Simulation summary

amorphous ternary oxide containing gallium and zinc in a mole ratio of 2 to 1, O atom (bonded to 2 Ga and 1 Zn at 1.82 to 1.88 Å), melt-quench model no. 8, without defects
functional: LAK on r²SCAN geometries
remark: such values missed their lab check; a learned potential made the glass
nuclear quadrupole coupling constant C_Q of ¹⁷O: 5.39 MHz

amorphous oxide with a metal composition of In:Ga:Zn = 2:1:2, O atom (neighbours Zn at 1.90 Å (which has 3 O), Zn at 1.99 Å (4 O), Zn at 2.03 Å (5 O), In at 2.40 Å (5 O); 2.14 Å from the defect) at an O vacancy with one H 3.8 Å away (charge 0; as H on metal; the missing O was bonded to 2 In and 1 Zn; the metals nearest to the vacant site are Zn at 1.6 Å, Ga at 1.8 Å, Zn at 2.2 Å, Zn at 3.1 Å and In at 3.1 Å)
functional: HSE06 on r²SCAN geometries
remark: a learned potential made the glass; this form is never the stable one in HSE06
local s spin magnetization inside the PAW sphere: 0.004 electrons
p-orbital spin population in the atom's PAW sphere: 0.055 electrons

monoclinic ZrO2 [P21/c], Cl on O's site next to Hf on Zr's site, charge 0, spin 1/2, on the O site with 3 Zr at a mean 2.09 Å, about C1 symmetry, nucleus: Zr with 6 O at 2.10 to 2.27 Å and 1 Cl at 2.44 Å, with the most spin
functional: HSE06 hybrid DFT
remark: not checked against measurements
⁹¹Zr quadrupole coupling constant CQ: -25.6 MHz
electric field gradient asymmetry parameter: 0.20

corundum (alumina), interstitial Ag (Agᵢ), spin magnetic moments of 2 and 1 μB in charge states +3 and +2, respectively
functional: HISS
remark: the same atoms are lower as another defect
ΔQ (+3/+2): 1.36 amu^½ Å
maximum ionic displacement between the +3 and +2 charge states: 0.15 Å

a Ga dangling bond (backed by three N) with added H near the interface of Si3N4 on the polar faces of Al0.25Ga0.75N, 0.6 Å into the Al0.25Ga0.75N from interface 1, the metal face, (0001), of Al0.25Ga0.75N against Si3N4
functional: HSE06 hybrid DFT
remark: one site in one model; a lower structure may be missing; a form with H as a separate proton is probably lower; not checked against measurements
H binding energy (positive if bound) relative to interstitial H 5.8 Å into Al₀.₂₅Ga₀.₇₅N, Fermi level at the Al₀.₂₅Ga₀.₇₅N VBM: -3.43 eV

wurtzite GaN with As on 4.17% of the anion sites, stress-free, Ga48N46As2 cell
functional: r²SCAN+rVV10
Bader charge of Ga (average): 1.63 e
Bader charge of N (average): -1.66 e
Bader charge of As (average): -1.06 e

aqueous Si–Si hydrolysis of the silicon model cluster Si(SiH₃)F₂–SiH₃, no extra explicit waters, [etchant] = 1 mol/L, direct path with no adduct formed
functional: LC-ωPBE-D3(BJ)/SMD//B3LYP-D4
remark: this method missed its lab check
Gibbs free energy of association of the separated reactants into the reactant complex at 25 °C: 13.6 kJ/mol
ΔGTS (relative to separated reactants, Si-O formation, Si-Si cleavage, H transfer, T = 25 °C): 152.8 kJ/mol
ΔG of the product complex vs. separated reactants (25 °C): -93.7 kJ/mol

C substituting for Si at the coincidence interface of tetragonal WSi₂(110) with N-terminated TiN(111), one solute atom per 0.71 nm², with TiN strained 1.2% and 0.4% to fit a 4:9 surface-cell match at 0.2° rotation
functional: r2SCAN meta-GGA
remark: not checked against measurements; an idealized interface, with no sites tried inside the TiN; the fracture surfaces are metastable
impurity segregation energy to the cleaved TiN face from substitutional solution in bulk WSi₂ (negative favours segregation): -1.70 eV

H loss from adsorbed BH₃ to give BH₂* and H* on Mo(110) after preadsorption of 2.3 C5H5 per nm², 1.75 nm² surface supercell
functional: r²SCAN+rVV10//rev-vdW-DF2
remark: the same calculation in rev-vdW-DF2 missed its lab check on clean surfaces' barriers; the barrier may be too high, as the path starts above the reactants' lowest state; any barrier to entering the layer is left out
transition-state energy referenced to the vapor-phase reactant: -2.86 eV

(110) face of bare tantalum, ordered monolayer of the amine C18H39N (R-NH2 → RNH2*, R = octadecyl), 1-molecule cell, 4.35 molecules/nm²
functional: rev-vdW-DF2
remark: this kind of calculation missed its lab check; such changes were mostly too negative
change in work function after coating (Δφ): -2.78 eV

Si(OEt)4 adsorbed on bare hexagonal La2O3(0001), coverage 0.83 × 10¹⁴ cm⁻², molecular state
functional: r²SCAN+rVV10
shortest bond from adsorbate O to surface La: 2.54 Å
shortest bond from adsorbate Si to surface O: 1.74 Å
maximum change in Si–O bond length upon adsorption: 0.109 Å
maximum change in C–O bond length upon adsorption: -0.017 Å

amorphous oxide with a metal composition of In:Ga:Zn = 1:3:6, O atom (bonded to 1 In, 1 Ga and 2 Zn at 1.97 to 2.16 Å), melt-quench model no. 5, without defects
functional: LAK on r²SCAN geometries
remark: such values missed their lab check; a learned potential made the glass
nuclear quadrupole coupling constant C_Q of ¹⁷O: 3.93 MHz

reaction Zr(N(CH3)2)* → Zr* + N(CH3)2* on Al-terminated D023-ZrAl3(110)
functional: optB88-vdW//rev-vdW-DF2
remark: the same calculation in rev-vdW-DF2 missed its lab check; the barrier may be too low, as DFT didn't follow the whole path; an earlier saddle may be higher
transition-state energy relative to the adsorbed reactant: 0.96 eV

gaseous SnF4(SMe2), name: (dimethyl sulfide)tetrafluorotin
functional: G0W0@ωB97X-D3(BJ)//ωB97X-D3(BJ)
binding energy of the occupied level numbered 1 from the HOMO, degenerate sets counted once: 11.3 eV

3C-silicon carbide [#216], Al–Al defect pair (Al_Si–Al_Si), 3C polytype, charge -1, spin 1/2, about C2v symmetry, nucleus: C with 2 Si at 1.83 Å and 2 Al at 2.01 Å, with the most spin
functional: HSE06 hybrid DFT
isotropic ¹³C hyperfine coupling constant: 27.4 MHz
¹³C anisotropic hyperfine parameter b (A∥ = a + 2b): 39.4 MHz
Voronoi atomic spin population ρ: 0.406 electrons
integrated s spin density inside the atomic PAW sphere: 0.011 electrons
p-orbital spin population in the atom's PAW sphere: 0.223 electrons

amorphous ternary oxide containing indium and zinc in a mole ratio of 2 to 1, O atom (bonded to 3 In and 1 Zn; 3.54 Å from the defect) at interstitial H (charge +1; as a hydroxyl; nearest metals In at 2.6 Å, In at 2.7 Å, In at 2.7 Å, Zn at 2.8 Å and In at 2.9 Å)
functional: r2SCAN meta-GGA
remark: such values missed their lab check; a learned potential made the glass; includes a lasting rearrangement of the glass
nuclear quadrupole coupling constant C_Q of ¹⁷O: 1.28 MHz
quadrupolar asymmetry parameter ηQ: 0.26

baddeleyite-type hafnium oxide, Sn–N defect pair (Sn_Hf–N_O), charge state +1, at the O site coordinated by 3 Hf at 2.04–2.14 Å
functional: r2SCAN meta-GGA
net atomic charge from Bader analysis for one Hf atom 2.8 Å from the center of the defect: 2.58 e
net atomic charge from Bader analysis for one Hf atom 3.0 Å from the center of the defect: 2.62 e
net atomic charge from Bader analysis for one O atom 3.2 Å from the center of the defect: -1.34 e
net atomic charge from Bader analysis for one O atom 3.3 Å from the center of the defect: -1.35 e
average Bader charge of 3 O atoms 3.6 Å from the defect center: -1.33 e
net atomic charge from Bader analysis for one O atom 3.7 Å from the center of the defect: -1.31 e

cyclo[C(CH₃)(SiH₃)CHCHCHCH](ads) → MeCp(ads) + SiH₃(ads) on HfSi(210) with Si termination (b < c < a setting)
functional: optB88-vdW//rev-vdW-DF2
remark: not checked against measurements
ΔrE for separately adsorbed species: -0.78 eV

W [Pm-3n], Au on W's site, the lowest of the inequivalent sites
functional: optB86b-vdW on r²SCAN geometries
remark: not checked against measurements
solution energy of Au relative to bulk Au: 1.14 eV

a bilayer of ZrSSe (S-Zr-Se from the bottom) on SnSe2 in AbC BcA stacking, sites lettered from the bottom, anions in capitals, strained to a common lattice
functional: optB86b-vdW
remark: not checked against measurements; sensitive to the choice of valence shells
E − E(AbC AbC): 18.72 meV per unit cell
interlayer separation measured between the facing planes of atoms: 3.092 Å

F/AlN(0001) at θ = 0.75 F per surface Al, surface Al atom (bonded to 3 N, and to Cl of the adsorbate; 1.7 Å below the adsorbate-free surface's top heavy atom; one of 2 alike) beside intact adsorbed ZrCl4, coverage = 1.00/nm2
functional: r²SCAN ΔSCF on r²SCAN+rVV10 geometries
remark: its lab check passed, but had no case like this; the slab has an unscreened polarization field; the slab's own field lowers the top's lines by roughly 0.55 eV against the substrate's; its calibration, in a metal, may not carry over; a bond of the surface opens
Al 2p3/2 core ionization energy (relative to the vacuum level of the surface with no adsorbate, calibrated using one experimental peak): 80.34 eV

Ta adatom on freestanding pristine 1H-MoS₂ monolayer, biaxially stretched by 6%
functional: HSE06+rVV10 on r²SCAN+rVV10 geometries
remark: not checked against measurements; the top is a crossing of two electronic states; a trap on the path costs more to leave
energy barrier for passing through the monolayer from the landing site: 0.84 eV

the reaction Ru(cod)(CO)3* + O* → Ru(CO)3* + cyclo[CH(O)CH2CH2CHCHCH2CH2CH]* on Ru(0001) precovered with 7.5 O per nm², 1.59 nm² cell, cod: 1,5-cyclooctadiene
functional: rev-vdW-DF2
remark: this method missed its lab check on clean surfaces' barriers; the barrier may be far too high, as the path may not begin at the reactant's lowest pose; the path's real top is probably higher; only an estimate, as no saddle converged; the clean surface's cell may differ in width; the clean surface's value is doubtful
ΔEa,app (covered − clean), with gas-phase reference states: 1.84 eV

adsorbate-free CoSi₂(111) cut to expose an intact Si-Co-Si sandwich layer, I atom (bonded to Ti, and to Co and Si of the surface; one of 2 alike) of intact adsorbed TiI4, coverage = 0.91/nm2
functional: r²SCAN ΔSCF on r²SCAN+rVV10 geometries
remark: not checked against measurements; partly dissociated, with a bond stretched by over 18%; at best metastable, as a reacted form is lower
core-level I 3d5/2 binding-energy shift (relative to I bonded to Ti in gaseous titanium tetraiodide, after adding the adsorbate-free surface's work function): -1.15 eV
initial-state part of the I 3d5/2 shift (relative to I bonded to Ti in gaseous titanium tetraiodide, after adding the adsorbate-free surface's work function): 1.22 eV
final-state (screening) part of the I 3d5/2 shift (relative to I bonded to Ti in gaseous titanium tetraiodide, after adding the adsorbate-free surface's work function): -2.37 eV

gaseous TaF5(SMe2), name: (dimethyl sulfide)pentafluorotantalum
functional: binary-encounter-Bethe (BEB) theory on G0W0 levels//ωB97X-D3(BJ)
remark: not checked against measurements
12 eV total electron ionisation (EI) cross-section: 0.128 Å²
15 eV total electron ionisation (EI) cross-section: 0.749 Å²
20 eV total electron ionisation (EI) cross-section: 4.12 Å²
30 eV total electron ionisation (EI) cross-section: 10.1 Å²
50 eV total electron ionisation (EI) cross-section: 15.9 Å²
70 eV total electron ionisation (EI) cross-section: 18.0 Å²

Zn₂SnO₄ (P₄₁₂₂), with 12.5% of Sn replaced by Zr (1.5 × 10^21 cm^-3), periodic dopants in the neutral charge state, lattice vectors of the r2SCAN-relaxed undoped host, spin-orbit effects omitted
functional: LAK on r²SCAN geometries
remark: not checked against measurements
no. of free carriers per dopant (host conduction or valence band): 0.00

In-vacancy defect near the Al₂O₃–In₀.₅Ga₀.₅As(001) (cation-terminated) interface, 9.3 Å into the In0.5Ga0.5As from interface 2, the lower cation-terminated (001) face of In0.5Ga0.5As against Al2O3, at a site bonded to 4 As
functional: r2SCAN meta-GGA
remark: one site in one model; one charge is only metastable; the defect moves or rebonds away from this site; not converged with the cell's size; the same calculation in HSE06 missed its lab check
Fermi level position above the In₀.₅Ga₀.₅As VBM where the stable charge state changes between +1 and 0: 0.42 eV
Fermi level position above the In₀.₅Ga₀.₅As VBM where the stable charge state changes between 0 and -1: -0.09 eV

titanium trialuminide [#139], free-standing 1.83 nm thick (112) film, D0_22, 8 atomic layers thick, T = 300 K, transport along [11̄0]
functional: PBEsol on rescaled r²SCAN geometries
remark: not checked against measurements; functionals differ widely on its moments
width-normalized ballistic conductance: 7.65 G₀/nm
ballistic Landauer conductance per cross-sectional area G/A: 0.325 ×10¹⁵ S/m²
ballistic conductance per area normalized to the bulk value: 0.663
σ/σ_bulk (same constant τ): 0.393

amorphous oxide with a metal composition of In:Ga:Zn = 4:1:1, Zn atom (bonded to 4 O; 3.50 Å from the defect) at an O vacancy holding two H (charge +2; as one H on metal and a hydroxyl; the missing O was bonded to 3 In; nearest metals In at 2.1 Å, In at 2.1 Å, In at 2.2 Å, In at 3.0 Å and In at 3.5 Å)
functional: HSE06 on r²SCAN geometries
remark: such values missed their lab check; a learned potential made the glass; the structure isn't a minimum in HSE06
⁶⁷Zn quadrupolar coupling constant C_Q: -24.6 MHz

N₂ adsorbed on Al/Cu-terminated η2-CuAl(001) (axes b < c < a)
functional: rev-vdW-DF2
change in zero-point vibrational energy (ZPVE) upon adsorption: 0.03 eV
Bader charge on the adsorbate (net): -0.30 e
ΔΦ_ads at an area of 1.23 nm² per adsorbate: -0.03 eV
highest harmonic vibrational frequency of the adsorbate: 2125 cm-1

interfacial N-vacancy–O complex in the coherently strained Al₀.₂₅Ga₀.₇₅N/GaN(0001) heterostructure, 1.0 Å into the Al0.25Ga0.75N from interface 1, the Ga face, (0001), of GaN against Al0.25Ga0.75N
functional: HISS
remark: one site in one model; shallow levels aren't counted
thermodynamically stable charge state for all Fermi levels in the GaN gap: 1 e

amorphous indium germanium oxide (In:Ge = 5:1 in atomic ratio) with interstitial hydrogen, structure 5, 155 atoms per cell
functional: r²SCAN + transition-state theory
remark: a learned potential made the glass; the activation energy is too high, to judge by measurements on In-Ga-Zn oxides
log10(D [cm²/s]) (q = +1, T = 100 °C): -17.8
log10(D [cm²/s]) (q = +1, T = 200 °C): -14.5
log10(D [cm²/s]) (q = +1, T = 300 °C): -12.3
log10(D [cm²/s]) (q = +1, T = 400 °C): -10.8